Calculated properties

According to r²SCAN, half-Heusler IrNbGe has a formation energy of the most stable exchange antisite pair of 3.82 eV.

According to r²SCAN, AlFe2 (P-3m1) has a formation energy of the most stable exchange antisite pair of 0.67 eV.

According to r2SCAN+rVV10, NiNd2Sb4 (P-4m2) (remark: another defect is cheaper) has a formation energy of the most stable exchange antisite pair of 2.15 eV.

According to r²SCAN, Al3AgY2 (R-3m) (elements: metals) has a formation energy of the most stable exchange antisite pair of 0.18 eV.

According to r²SCAN, Ag2CuSbTe4 (I-4) (elements: metals) has a formation energy of the most stable exchange antisite pair of 0.09 eV.

According to r²SCAN, AlCo6Mn5 (Cmmm) has a formation energy of the most stable exchange antisite pair of -0.35 eV.

At the r²SCAN level, Fe8Ni (I4/mmm) shows a formation energy of the most stable exchange antisite pair of 0.04 eV.

At the r²SCAN level, FeLaSi2 (Cmcm) shows a formation energy of the most stable exchange antisite pair of 1.41 eV.

According to r2SCANh, GaCdAgTe3 (Cm) (elements: metals) has a formation energy of the most stable exchange antisite pair of 0.12 eV.

According to r²SCAN, Al4As3N (P-43m) has a formation energy of the most stable exchange antisite pair of 3.95 eV.

At the r²SCAN level, Al7Mg2 (P-31m) shows a formation energy of the most stable exchange antisite pair of -0.03 eV.

According to r²SCAN, ThNi2Si2 (P4/nmm) has a formation energy of the most stable exchange antisite pair of 1.71 eV.

At the r²SCAN level, Fe3Ge2 (R-3m) shows a formation energy of the most stable exchange antisite pair of 2.29 eV.

At the r²SCAN level, scandium trialuminide (P6_3/mmc) shows a formation energy of the most stable exchange antisite pair of 2.28 eV.

At the r2SCAN+rVV10 level, Al2Te5 (I4/m) (elements: metals) shows a formation energy of the most stable exchange antisite pair of 3.13 eV.

According to r2SCAN+rVV10, MgNaSb (P4/nmm) has a formation energy of the most stable exchange antisite pair of 1.32 eV.

According to r2SCAN+rVV10, SnCu2Tl2Te4 (Fmm2) (remark: another defect is cheaper) has a formation energy of the most stable exchange antisite pair of 0.97 eV.

At the r²SCAN level, Cu2Sb-type dimanganese antimonide shows a formation energy of the most stable exchange antisite pair of 2.44 eV.

According to HSE06, aluminium orthovanadate (P-1) has a formation energy of the most stable exchange antisite pair of 1.99 eV.

According to r²SCAN, Mn4FeSn3 (P-31m) has a formation energy of the most stable exchange antisite pair of 0.15 eV.

According to r²SCAN, Mn6Fe7 (R-3m) has a formation energy of the most stable exchange antisite pair of 0.33 eV.

According to r²SCAN, lithium trivanadate (P2_1/m) (elements: metals) has a formation energy of the most stable exchange antisite pair of 1.35 eV.

According to HSE06, CuLuS2 (P3m1) has a formation energy of the most stable exchange antisite pair of 1.97 eV.

According to r²SCAN, AlCd2AgS4 (I-42m) has a formation energy of the most stable exchange antisite pair of 0.37 eV.

At the r²SCAN level, Co5Fe3 (P4/mmm) (elements: metals) shows a formation energy of the most stable exchange antisite pair of 0.08 eV.

According to r²SCAN, Ag2Mg7 (P-3m1) has a formation energy of the most stable exchange antisite pair of -0.03 eV.

According to r²SCAN, Sn4Ni4Dy3 (Immm) has a formation energy of the most stable exchange antisite pair of 1.04 eV.

According to r2SCAN+rVV10, SnEr2Te (I4_1/amd) has a formation energy of the most stable exchange antisite pair of 0.30 eV.

According to r²SCAN, Fe5Ga2Si (C2/m) (elements: metals) has a formation energy of the most stable exchange antisite pair of -0.23 eV.

At the r²SCAN level, In3AsS2 (Immm) shows a formation energy of the most stable exchange antisite pair of 1.84 eV.

At the r²SCAN level, CaCu5-type Cu5La (P6/mmm) (remark: another defect is cheaper) shows a formation energy of the most stable exchange antisite pair of 3.09 eV.

According to r²SCAN, ZnAlPS (R3m) has a formation energy of the most stable exchange antisite pair of 0.54 eV.